Computed values

PBEsol+SOC run on GdNiAl (P-62m), (10-10) surface, 5.9 Å film finished: net magnetic moment μ = 2.38 μB per atom
MACE-MPA-0 (machine-learned potential) run on Mg3Ir2CdSi2 (Cm) finished: volume = 16.9 Å^3/atom
PET-OMat-S (machine-learned potential) run on Mg14GaSn (P-6m2), v(Mg)⁰ (next to 1 Ga, 10 Mg and 1 Sn), pure-element reservoirs, 32-atom supercell finished: ΔEf = 0.67 eV
DFT-PBEsol run on HfB2, slab model of the (10-11) surface, thickness ~15 Å, Ti replacing the outermost Hf atoms finished: average nearest-neighbor distance = 1.999 Å, vertical height h between the lowest and highest atoms = 13.19 Å, minimum distance d_min from a substitution site to any atom in the rest of the slab = 2.336 Å
SevenNet-l3i5 (machine-learned potential) run on Ti2Cr2C3N (R-3m) finished: arithmetic mean of the Voigt and Reuss shear moduli = 105.0 GPa, E_Hill = 278.3 GPa, C11 = 435.5 GPa, C12 = 229.1 GPa, C13 = 195.4 GPa, C33 = 324.7 GPa
DFT-HSE06 run on Sc2ZnAl3 (R-3m), Lu(Sc), 1 out of 8 finished: D(E) averaged from about 0.4 eV below to about 0.4 eV above EF = 0.537 states/eV per atom
SOGGA run on Pb6S5Te (P-3m1), Bi(S) (site 2 of 3), 1 out of 15 (remark: doubtful: the moment doesn't fit the electron count, so bands are partly filled on this k-mesh) finished: net spin magnetic moment per cell = 0.607 μ_B, highest spin moment of any atom = 0.107 μ_B
MACE-MPA-0 (machine-learned potential) run on Y6ZrO12 (R-3), neutral O vacancy (next to 3 Y and 1 Zr), 38-atom cell, from the pure elements finished: ΔEf = -0.98 eV
HSE12s+SOC run on Ni5GeAs2, (001) film, about 11 Å thick (on the ordered crystal's own axes) finished: theoretical bandgap energy = 0.00 eV
BLYP run on In2SnS (I-42d), Sb substituting for Sn, 1 in 8 (remark: doubtful: it includes the strain energy of another functional's geometry) finished: energy of substitution = -0.17 eV
HISS run on Ti4NbMo3C4 (R3m), Mo(Ti)⁰ (site 1 of 2), supercell size: 24 atoms finished: D(E) averaged from about 0.4 eV below to about 0.4 eV above EF = 0.533 states/eV per atom
HSE12 run on TaS2H (R3m) finished: theoretical smallest direct gap = 3.273 eV
DFT-PBEsol run on LuCuAl (P-62m), (10-10) face, film thickness 12.1 Å (remark: doubtful) finished: D(E) averaged from about 0.2 eV below to about 0.2 eV above EF = 0.569 states/eV per atom
DFT-r2SCAN run on inverse Heusler Mn2CoSi (remark: doubtful) finished: D(E) averaged from about 0.4 eV below to about 0.4 eV above EF = 0.483 states/eV per atom, spin polarisation near the Fermi level = 90.86 %, highest spin moment of any atom = 3.188 μ_B
DFT-PBEsol run on LaFe2Si, (11-20) film, about 8 Å thick (on the ordered crystal's own axes), with Ni for the outermost Fe finished: net magnetic moment μ = 0.37 μB per atom
DFT-r2SCAN run on CaHgBr2 (R-3m), (11-20) face, film thickness 4.1 Å finished: ionisation energy = 5.82 eV
DFT (LDA) run on ZrCoNiZn (F-43m), (110) face, film thickness 8.5 Å finished: work function φ = 4.24 eV
r2SCAN+rVV10 run on ScIrGa (Pnma) finished: D(E) averaged from about 0.4 eV below to about 0.4 eV above EF = 0.502 states/eV per atom
DFT-r2SCAN run on Nb5In (P4/mmm) finished: D(E) averaged from about 0.2 eV below to about 0.2 eV above EF = 0.759 states/eV per atom
DFT-PBEsol run on U2PN2 (P-3m1), (10-11) face, film thickness 5.8 Å (remark: doubtful) finished: highest spin moment of any atom = 1.222 μ_B
DFT-r2SCAN run on MgPtCu4 (F-43m), In(Mg), 1 out of 4 finished: lattice constant a = 6.813 Å, ⟨dNN⟩ (dopant site, 16-fold coordination) = 2.872 Å, volume change per atom = 0.795 %
PET-MAD-S 1.6 (machine-learned potential) run on Mg3Si2 (P4/mbm), Ge(Si), 1 out of 16 finished: energy of substitution = -0.24 eV
DFT-PBEsol run on SrHf2N3 (C2/m), P(N) (4-fold site), 1 out of 15 finished: energy of substitution = 2.76 eV
r2SCAN+rVV10 run on Sc2InAlN4 (P4mm), Pb(Sc) (site 2 of 2), 1 out of 8 (remark: doubtful: the moment doesn't fit the electron count, so bands are partly filled on this k-mesh) finished: net spin magnetic moment per cell = 0.762 μ_B, highest spin moment of any atom = 0.149 μ_B
DD-RSH-CAM run on Sc4InAlN6 (P3m1) finished: theoretical largest energy gap near the Fermi level = 1.940 eV, theoretical E_gap (HOMO-LUMO) = 1.940 eV
DFT-r2SCAN run on Pd4Ag3Te (I4/mmm), v(Te)⁰, supercell size: 32 atoms finished: average nearest-neighbor outward relaxation at the defect site = 0.004 Å, largest displacement of a host atom = 0.254 Å
WC run on FeBi2F8 (C2/m), (110) surface, 11.5 Å film finished: net magnetic moment μ = 0.36 μB per atom
DFT-r2SCAN run on CsAuCdSe2 (C2/m), v(Se)⁰, supercell size: 30 atoms finished: average nearest-neighbor outward relaxation at the defect site = -0.334 Å, largest displacement of a host atom = 0.661 Å
DFT (LDA) run on ordered Ga0.5Al0.5Sb (C222), H(i)⁰, pure-element reservoirs, 24-atom supercell (remark: doubtful: it includes the strain energy of another functional's geometry) finished: ΔEf = 1.12 eV
DFT-PBEsol run on HfIrSn (F-43m) finished: lowest q = 0 optical phonon frequency ν_opt (minus sign if imaginary) = 141.4 cm-1
DFT-PBEsol run on ordered Ge0.75Si0.25 (Pmc2_1), Si(Ge)⁰ (site 3 of 3), supercell size: 32 atoms finished: theoretical E_gap (HOMO-LUMO) = 0.058 eV
DFT-PBEsol run on ZrTiZnGa (I-4m2) finished: C13 = 102.8 GPa, C33 = 163.8 GPa, C44 = 96.70 GPa, Poisson's ratio νH in the Hill approximation = 0.315, polycrystalline longitudinal sound velocity = 5.219 km/s, aggregate shear-wave velocity VS = 2.710 km/s